Q: What does r2SCAN meta-GGA give for a neutral C interstitial in SnSi6C7 in R3 (28-atom cell, from the pure elements)?
A: The formation energy is 5.44 eV.

Task: estimate the LAK result for the (100) facet of MgHg2Te3 in Imm2 (9.2 Å thick film).
Answer: electron affinity 3.89 eV

Q: What does r2SCAN-L give for the Ag_Cu defect in TiCu2Al in Fm-3m (substitution level 1/16) (remark: doubtful: it includes the strain energy of another functional's geometry)?
A: The substitution energy is 0.84 eV.

Q: What does vdW-DF-C09 give for the O_F defect (site 1 of 2) in MgMoF6 in C2/m (substitution level 1/24) (remark: doubtful: it includes the strain energy of another functional's geometry)?
A: The substitution energy is 0.15 eV.

Q: What does GAM give for the Sn_Al defect in Y3Ni6Al2 in Im-3m (substitution level 1/8)?
A: The substitution energy is 0.16 eV.

Task: estimate the HSE06 hybrid DFT result for Ba2SrWO6 in C2/m.
Answer: calculated widest gap near the Fermi level 4.346 eV and calculated gap between filled and empty levels 4.346 eV

Q: What does r2SCAN+SOC give for the (11-20) surface of InBi in P-6m2 (15.4 Å film)?
A: The work function is 3.82 eV.

Q: What does BEEF-vdW give for Zr3AgZn2 in P4/mmm?
A: The density of states within about 0.4 eV of the Fermi level is 0.771 states/eV per atom.

Q: What does SOGGA give for Cu2HfS3 in P2_1/m (remark: doubtful: it includes the strain energy of another functional's geometry)?
A: The formation energy is -0.88 eV per atom.

Task: estimate the DFT (PBEsol) result for the (101) facet of ordered Ta0.1Nb0.9 in P4/mmm (6.4 Å thick film).
Answer: work function 3.71 eV

Task: estimate the DFT (PBEsol) result for a neutral O vacancy (3-fold site) in MgCoCuO4 in Imma (28-atom cell) (remark: doubtful: the moment doesn't fit the electron count, so bands are partly filled on this k-mesh).
Answer: density of states within about 0.4 eV of the Fermi level 0.585 states/eV per atom, spin polarisation near the Fermi level -18.75 %, net spin moment of the cell 5.438 μB and largest spin moment on one atom 0.706 μB

Q: What does DFT-LDA give for the Sn_Al defect in CoGa4Al in I4/mcm (substitution level 1/4)?
A: The density of states within about 0.4 eV of the Fermi level is 0.361 states/eV per atom.